Computed values

Calculations on CuSn2Sb3 (Cc) with r2SCAN+rVV10 yield a calculated band gap of 0.0 eV.
With DFT (r2SCAN), we obtain for Ni₃Zn₂B (C2/m) an interband ε2 (0.5 eV) of 72, an interband ε2 (0.75 eV) of 32, an interband ε2 (1 eV) of 24, an interband ε2 (1.25 eV) of 24, an interband ε2 (1.5 eV) of 21 and an interband ε2 (2 eV) of 14.
With DFT (r2SCAN), we obtain for IrP3O9 (P-1) a gap slope with pressure of 20.9 meV/GPa, a calculated gap slope with log volume of -0.47 eV, a calculated least direct gap slope with log volume of -0.16 eV and a hydrostatic bulk modulus of 22.7 GPa.
Calculations on Pt2PdGe (C2/m) with DFT (r2SCAN) yield a bulk modulus of 188 GPa.
Calculations on Ba3Pd2 (R-3c) with DFT (r2SCAN) yield a resistivity times mean free path along worst axis of 56.6 ×10⁻¹⁶ Ω m² and a spin polarisation of current of -21 %.
With r2SCAN+rVV10, we obtain for Fr2SnAs2S6 (P-3m1) an energy above hull of 0.0 meV/atom, a density of 4.72 g/cm³ and a formation energy with spin-orbit coupling of -0.745 eV/atom.
With r2SCAN+rVV10, we obtain for Y₄SbSe₂ (Cmcm) (remark: metallic, and in good metals electrons carry most of the heat) a bulk over shear modulus of 2.60, a longitudinal sound speed of 4.47 km/s, a transverse sound speed of 2.25 km/s, a mean sound speed of 2.53 km/s, a Debye temperature of 253 K and a minimum lattice thermal conductivity of 0.56 W/(m K).
With DFT (r2SCAN), we obtain for Zr₅In₂C₃ (R3̄m) an interband ε2 (3 eV) of 12 and an interband ε2 (5 eV) of 9.4.
With DFT (r2SCAN), we obtain for AgMnS₂ (C2/m) a largest spin moment within a sphere of 3.64 μB.
Calculations on K₂CuAuBr₆ (I4/mmm) with r2SCAN+rVV10 yield an electrons per atom (filled shells, Br 4p) of 5.5 and a band centre from the valence band top (filled shells, Br 4p) of -2.60 eV.
With DFT (r2SCAN), we obtain for BaMg₆Ga₄ (P6̄m2) a states at the Fermi level of 0.28 per eV per atom.
With DFT (r2SCAN), we obtain for SrAg₃Al (Cmcm) a field gradient Vzz (Sr) of 3.61 ×10²¹ V/m², a field gradient's asymmetry (Sr) of 0.19, a quadrupole coupling size (Sr) of 26.6 MHz, a highest NQR line (Sr) of 4.42 MHz, a field gradient Vzz (Al) of -0.68 ×10²¹ V/m² and a field gradient's asymmetry (Al) of 0.74.
With hybrid DFT (HSE06), we obtain for NaCdVCl₆ (P3̄1c) a sizes of the largest moments within atomic spheres (V) of 1.76 μB.
With DFT (r2SCAN), we obtain for Ni2RhAu (P4/mmm) a states at Fermi level with spin-orbit coupling of 0.80 per eV per atom.
With DFT (r2SCAN), we obtain for W2RhPt5 (Amm2) a states at Fermi level with spin-orbit coupling of 0.35 per eV per atom and a cohesive energy with spin-orbit coupling of 6.00 eV/atom.
With DFT (r2SCAN), we obtain for CaY2Ga9 (P4/mmm) a states at the Fermi level of 0.46 per eV per atom.